We ran r²SCAN on Gd12Ga4O23 (space group Pm, no. 6) (remark: the magnetic order is undecided) and found that its net magnetic moment is 0.0 μB/atom.

When TmAu3 (space group I4/mmm, no. 139) is calculated with LDA (remark: 4f moments left out), the net magnetic moment is 0.0 μB/atom.

We ran r2SCAN+U+rVV10 on MnSi2O6 (space group P-1, no. 2) and found that its net magnetic moment is 0.0 μB/atom.

When Hf3C (space group R-3m, no. 166) is calculated with r²SCAN, the net magnetic moment is 0.0 μB/atom.